{"compound": "w-AlN", "system": "Sc_Al–V_N center, charge +2, spin 1/2, about Cs symmetry, nucleus: Al with 4 N at 1.88 to 1.93 Å, 5.36 Å from the atom with the most spin, mean of 2 alike", "method": "PBEsol on HSE06 geometries", "²⁷Al quadrupolar coupling constant [MHz]": 3.62, "Voronoi spin population of the atom [electrons]": 0.005}
{"compound": "α-Al2O3", "space_group": "R-3c", "system": "Hf on Al's site next to Mg on Al's site, charge -1, spin 1/2, about C3 symmetry, nucleus: Al with 6 O at 1.86 to 1.99 Å, 3.73 Å from the atom with the most spin", "method": "PBEsol on HSE06 geometries", "²⁷Al quadrupolar coupling constant [MHz]": 2.48, "Voronoi spin population of the atom [electrons]": 0.017}